Computed values

When Ca2YSnO (P4/mmm) is calculated with r2SCAN, the calcium 3d density of states at the Fermi energy per eV per calcium atom is 0.46, the yttrium 4d density of states at the Fermi energy per eV per yttrium atom is 1.30, the tin 5s density of states at the Fermi energy per eV per tin atom is 0.007, the tin 5p density of states at the Fermi energy per eV per tin atom is 0.078 and the oxygen 2p density of states at the Fermi energy per eV per oxygen atom is 0.024.
We ran r2SCAN on Zn6Ni6Zr (Immm, #71) and found that its color coordinate L* is 83, its CIELAB a* is 1, its CIELAB yellow-blue coordinate b* is 6 and its C* is 6.
We ran r2SCAN on Cu8Rb3S6 (C2/m, #12) (remark: metallic, and in good metals electrons carry most of the heat) and found that its B/G is 2.35, its longitudinal acoustic velocity is 3.78 km s⁻¹, its shear-wave speed cs is 1.97 km s⁻¹, its average sound speed v_avg is 2.21 km s⁻¹, its Debye temperature θD is 245 K and its amorphous limit of the lattice thermal conductivity is 0.60 W/m·K.
When Bi2Sn6Ba (C2/m, #12) is calculated with r2SCAN+rVV10, the number of electrons in occupied 5p states per Ba atom is 6.0, the centroid of the occupied Ba 5p PDOS (EF = 0) is -14.08 eV, the number of electrons in occupied 5s states per Sn atom is 1.6, the centroid of the occupied Sn 5s PDOS (EF = 0) is -7.10 eV, the number of electrons in occupied 5p states per Sn atom is 2.6 and the centroid of the occupied Sn 5p PDOS (EF = 0) is -2.98 eV.
When brannerite-type zinc metavanadate is calculated with r2SCAN, the formation energy is -2.33 eV/atom.
When TiMoGa (I4/mmm) is calculated with r2SCAN, the electronic DOS at the Fermi energy is 0.52 per eV per atom.
We ran r2SCAN+rVV10 on (NH4)2CdNi(SCN)6 (P21/c) and found that its number of electrons in occupied 2p states per N atom is 3.8, its occupied N 2p band center relative to the valence band maximum is -5.10 eV, its number of electrons in occupied 1s states per H atom is 0.5, its occupied H 1s band center relative to the valence band maximum is -8.74 eV, its number of electrons in occupied 3p states per S atom is 4.4 and its occupied S 3p band center relative to the valence band maximum is -2.42 eV.
We ran r2SCAN+rVV10 on Sn3Ba2Sb6 (Pnma, #62) and found that its dE_g/dP is -26.0 meV/GPa, its computed ∂Eg/∂(ln V) is 0.84 eV, its computed dE_g^dir/d ln V is -0.30 eV and its bulk modulus is 32.2 GPa.
We ran r2SCAN on Ti6ZrSb6 (P6/mmm, #191) and found that its density of states at the Fermi level with spin-orbit coupling is 0.40 per eV per atom.
We ran r2SCAN on Np2PtRbS4 (Cmcm, #63) and found that its magnetization is 0.42 T and its spin polarisation at the Fermi level is 54 %.
We ran r2SCAN+rVV10 on Ag2SiTe3 (Cmc21) and found that its n-type DOS effective mass is 0.37 m_e, its effective density of states for electrons at room temperature is 5.6e+18 cm^-3, its splitting between the lowest and second-lowest conduction bands is 0.30 eV, its effective hole mass is 0.58 m_e, its density-of-states mass md* for holes is 0.95 m_e and its valence-band effective DOS at room temperature is 2.3e+19 cm^-3.
When PdCu2F8 (P2_1/c, #14) is calculated with r2SCAN+U, the magnetization M is 0.00 Bohr magnetons per atom.
When CsRbCuF4 (Cmcm) is calculated with r2SCAN+U, the magnitude of the Rb quadrupole coupling constant is 3.03 MHz, the maximum rubidium nuclear quadrupole resonance (NQR) frequency is 1.51 MHz, the Vzz(Cu) is 26.2 ×10²¹ V/m², the (Vxx − Vyy)/Vzz at the Cu site is 0.00, the magnitude of the Cu quadrupole coupling constant is 139 MHz and the maximum copper nuclear quadrupole resonance (NQR) frequency is 69.7 MHz.
When GaCr2V3 (P4/mmm, #123) is calculated with r2SCAN, the imaginary dielectric function ε2 (interband only) at 0.5 eV is 45, the imaginary dielectric function ε2 (interband only) at 0.75 eV is 29, the imaginary dielectric function ε2 (interband only) at 1 eV is 26, the imaginary dielectric function ε2 (interband only) at 1.25 eV is 26, the imaginary dielectric function ε2 (interband only) at 1.5 eV is 34 and the imaginary dielectric function ε2 (interband only) at 2 eV is 24.
We ran r2SCAN+rVV10 on SnBi4Se7 (P-3m1, #164) and found that its effective mass of electrons is 0.22 m_e.
When Sn2PdCa (P2_1/m, #11) is calculated with r2SCAN, the density of states at the Fermi level with spin-orbit coupling is 0.39 per eV per atom.
When Rh3Ru2Sr2B4 (Fmmm, #69) is calculated with r2SCAN, the mean atoms-in-molecules (AIM) basin volume for Sr is 16.7 Å3, the mean atoms-in-molecules (AIM) basin volume for Ru is 17.1 Å3, the mean atoms-in-molecules (AIM) basin volume for Rh is 17.7 Å3 and the mean atoms-in-molecules (AIM) basin volume for B is 9.4 Å3.
When GaNi5As2 (Immm, #71) is calculated with r2SCAN, the B0 is 171 GPa.
When YCsP4O12 (P2_1/c, #14) is calculated with r2SCAN, the splitting of the top two valence bands is 0.00 eV.
We ran r2SCAN on IrV (Cmmm, #65) and found that its Re εr at 633 nm wavelength is 12 and its ε″(633 nm) is 39.
When Ti4EuCa3O12 (Pm, #6) is calculated with r2SCAN, the calcium 3d density of states at the Fermi energy per eV per calcium atom is 0.004, the europium 5d density of states at the Fermi energy per eV per europium atom is 0.013, the europium 4f density of states at the Fermi energy per eV per europium atom is 1.98, the titanium 3d density of states at the Fermi energy per eV per titanium atom is 0.19 and the oxygen 2p density of states at the Fermi energy per eV per oxygen atom is 0.007.
When Cu3MgSr2Sb4 (P-4m2, #115) is calculated with r2SCAN, the shear modulus is 29.6 GPa, the E-modulus is 76.4 GPa, the transverse contraction ratio is 0.29, the density is 6.12 g/cm^3, the bulk modulus is 60.6 GPa and the universal anisotropy index A^U is 0.22.
When C13H12MnN8 (P-1) is calculated with r2SCAN+rVV10, the closest C–H contact distance is 1.08 angstrom, the closest N–N contact distance is 1.16 angstrom, the closest C–N contact distance is 1.29 angstrom, the closest C–C contact distance is 1.39 angstrom and the closest Mn–N contact distance is 2.15 angstrom.
We ran r2SCAN on Ti2RhC (R-3m) and found that its average interband ε₂ between 800 and 2500 nm is 36.